Calculated properties

a-Si$_{20.2}$B$_{10.1}$Mg$_{7.1}$O$_{62.6}$ by r²SCAN (remark: a learned potential made the glass) => dielectric constant κ (static) 4.57
amorphous In74Ge10Si9Zr7 oxide by r²SCAN (remark: a learned potential made the glass) => dielectric constant κ (static) 15.4
amorphous Hf86Ta14 oxide by r²SCAN (remark: a learned potential made the glass) => dielectric constant κ (static) 19.6
a-In$_{19.2}$Zn$_{15.4}$Sn$_{7.1}$O$_{58.3}$ by r²SCAN (remark: a learned potential made the glass) => dielectric constant κ (static) 14.3
amorphous La64Si20Hf16 oxynitride with 50% N by r²SCAN (remark: a learned potential made the glass) => dielectric constant κ (static) 24.7
amorphous germanium-silicon-selenium-sulfur (5 at.% Ge, 26 at.% Si, 56 at.% Se and 13 at.% S) by r²SCAN (remark: a learned potential made the glass) => dielectric constant κ (static) 6.60
a-Si$_{18.2}$Al$_{10.5}$B$_{7.6}$O$_{63.6}$ by r²SCAN (remark: a learned potential made the glass) => dielectric constant κ (static) 4.63
amorphous Ge38Te39Se23 by r²SCAN (remark: a learned potential made the glass) => dielectric constant κ (static) 18.7
a-In$_{12.5}$Ga$_{10.9}$Zn$_{7.9}$W$_{6.4}$O$_{62.3}$ by r²SCAN (remark: a learned potential made the glass) => dielectric constant κ (static) 14.8
a-Sn$_{16}$Ga$_{10.7}$Si$_{5.7}$In$_{3.2}$O$_{64.3}$ by r²SCAN (remark: a learned potential made the glass) => dielectric constant κ (static) 11.7
a-Ge$_{17.5}$Ti$_{7.3}$Zr$_{6.3}$Nb$_2$O$_{67}$ by r²SCAN (remark: a learned potential made the glass) => dielectric constant κ (static) 12.4
amorphous germanium-silicon-tellurium (26 at.% Ge, 23 at.% Si and 51 at.% Te) by r²SCAN (remark: a learned potential made the glass) => dielectric constant κ (static) 18.0